Calculated properties

## Mo2AsP (#187)
PBEsol results
DOS within ~0.2 eV of E_F: 0.426 states/eV per atom
mean Fermi speed: 5.782 10⁵ m/s
isotropic shear modulus μ (Hill approximation): 129.3 GPa
Hill-averaged Young's modulus: 324.3 GPa
elastic stiffness coefficient c11: 326.6 GPa
elastic stiffness coefficient c12: 125.1 GPa